First-principles data

r2SCAN+U+rVV10 gives Mn3Sb2O4I4 (space group Cmce, No. 64) a hole DOS mass m_dh of 5.6 mₑ, an effective density of states in the valence band at 300 K of 3.3e+20 cm⁻³ and a splitting between the top valence band and the next same-spin band of 0.27 eV. r2SCAN+rVV10 predicts that TcSrBr6 (space group C2/m, No. 12) has a hole DOS mass m_dh of 2.7 mₑ, an effective density of states in the valence band at 300 K of 1.1e+20 cm⁻³ and a splitting between the top valence band and the next same-spin band of 0.03 eV.